DFT results

Q: What does DFT (r2SCAN) give for Ca1 Ge1 Li2 O4 (space group I-42m)?
A: The mass density is 3.66 g/cm3 and the cohesive energy is 5.01 eV atom⁻¹.